First-principles data

crystal & space group & functional & CIELAB lightness & CIELAB a* & CIE 1976 b* coordinate & chroma in the CIE L*a*b* colour space \\
\hline
ScNbRu$_{2}$ & P4/mmm & r²SCAN & 81 & 0.00 & 1 & 1 \\
Nb4NiB & P4/mcc & r²SCAN & 81 & 0.00 & 4 & 4 \\